Simulation summary

ZnNi2V2O8 (Cmce) was studied in N12, where its maximum local spin moment equals 1.443 μB and its mixing enthalpy with respect to Cmce Zn3V2O8 and Cmce Ni3V2O8 equals 3.565 meV/atom.

Within r2SCAN+rVV10, BaSrLaRuO6 (#146) ([11-20] axis strained uniaxially by +3%) (remark: not the ground state) is found to have a maximum local spin moment of 1.804 μB.